Formula; Symmetry; Case; Method; Remark; Luminescence band width at room temperature for capture of an electron by the defect with charge +3 [eV]
MgZn7Se8; F-43m; interstitial Ta, an ordered alloy; DD-RSH-CAM; "a lower state may be missing; this method missed its lab check on levels"; 0.28